Calculated properties

Calculations on AlH2F/NiAl(110) with mixed Al/Ni termination with rev-vdW-DF2 yield a shortest interfacial Al–Ni bond, adsorbate Al to surface Ni of 2.44 Å, a nearest-neighbor distance from adsorbate Al to surface Al of 2.76 Å, a shortest interfacial F–Al bond, adsorbate F to surface Al of 1.91 Å, a shortest interfacial H–Ni bond, adsorbate H to surface Ni of 1.56 Å, an Al–F bond length in the adsorbate of 1.82 Å and a r_max(Al–H), adsorbate-internal bonds of 1.86 Å.

With DFT-LDA, we obtain for anatase-structured TiO2 ((001) film clamped to the lattice of SrRuO3, space group P41212, the ideal anatase cell's axes a ≤ b) (remark: the same calculation in r2SCAN+rVV10 missed its lab check; r2SCAN+rVV10 missed a lab check of how strain shifts anatase's soft mode) a soft-mode frequency along the a axis of 182 cm-1, a soft-mode frequency along the b axis of 182 cm-1, a frequency of the soft mode polarized along c of 117 cm-1, a soft-mode share of the a-axis lattice permittivity of 0.92, a fraction of the b-axis ionic permittivity due to the soft mode of 0.92 and a soft-mode fraction of the ionic dielectric constant along c of 0.33.

With r2SCAN on r2SCAN+rVV10 geometries, we obtain for an N atom (bonded to 2 H and N, and to Hf of the surface; donating an H bond to O) of intact adsorbed N2H4 on bare, unpassivated (-111) surface of the monoclinic polymorph of HfO2 (adsorption density 0.76 nm⁻²) a ground-state q_Bader(N) of -0.88 e, a final-state Bader charge of N, including the core-hole charge of -0.97 e and a Bader electron gain ΔN of the adsorbate in response to core ionization (overestimates the transferred charge) of 0.24.

Calculations on an O atom (neighbours Zn at 1.90 Å (which has 4 O), Zn at 2.06 Å (4 O), In at 2.23 Å (6 O), Zn at 2.26 Å (4 O); H at 2.28 Å; 2.28 Å from the defect) with the most spin in its sphere at interstitial H (charge 0; as H on metal; nearest metals Zn at 1.7 Å, Zn at 1.8 Å, In at 2.8 Å, Zn at 2.9 Å and Zn at 3.3 Å) in a-In-Zn-O (cation ratio In:Zn = 1:2) with r2SCAN meta-GGA (remark: a learned potential made the glass; the structure isn't a minimum in HSE06; this form is never the stable one in HSE06) yield a s contribution to the local spin moment in the PAW sphere of 0.007 electrons and an atomic p spin population (PAW sphere) of 0.220 electrons.

With HSE06 hybrid DFT, we obtain for wurtzite GaN alloyed with Be and Sn at 16.7% and 16.7% of the cation sites, respectively (no applied stress, one SQS realization with cell contents Ga32Be8Sn8N48) (remark: the same calculation in r2SCAN+rVV10 missed its lab check) an in-plane optical dielectric constant (perpendicular to c) of 5.34 and an extraordinary component of the high-frequency dielectric tensor, E ∥ c of 5.52.

Calculations on W on Nb's site in B-Nb2O5 (C2/c) (with the pure elements as reservoirs) with rev-vdW-DF2 with HSE06 band edges (remark: not checked against measurements) yield a formation energy with the Fermi level at midgap of 1.00 eV and an equilibrium charge state for a mid-gap Fermi level of 1 e.

With HSE06 hybrid DFT, we obtain for interstitial C next to interstitial O in diamond cubic Si (Fd-3m) (charge +1, spin 1/2, about Cs symmetry, nucleus: C with 3 Si at 1.79 to 1.82 Å, part of the defect and with the most spin) (remark: sensitive to the k-mesh) an atomic spin population (Voronoi partitioning) of 0.539 electrons, an atomic s spin population ρs (PAW sphere) of 0.016 electrons and a PAW-sphere p spin population of the atom of 0.270 electrons.

Calculations on the reaction O-H* + butanal → O-(butanal·H)* on amorphous TiO2 with 4.1 OH per nm² (1.46 nm² cell, gas at 10 Pa) with transition-state theory on ωB97M-V//r2SCAN+rVV10 (remark: r2SCAN+rVV10 missed its lab check on sticking probabilities; one patch of a glass that a learned potential made; the product can fall back, so it assumes a further step that takes 1 s) yield a lg(r_net / s⁻¹) per site, competing pathways excluded, T = 150 °C of -4.9, a lg(r_net / s⁻¹) per site, competing pathways excluded, T = 250 °C of -6.5, a lg(r_net / s⁻¹) per site, competing pathways excluded, T = 350 °C of -7.7 and a lg(r_net / s⁻¹) per site, competing pathways excluded, T = 450 °C of -8.6.